rev-vdW-DF2 on r2SCAN+rVV10 geometries predicts that one N2 molecule in La₂Si₂O₇ (amorphous) (remark: not checked against measurements; a learned potential made the glass; in some cells a lower path may be missing, or what the saddle joins is unconfirmed, or the top is approximate, as no saddle converged, or the barrier is only a lower bound for its path, or one of the path's saddles is unconfirmed, so the barrier may be too low) has a barrier to permeation (highest point of the easiest path through the glass, relative to the free gas, median over 5 cells) of 2.33 eV.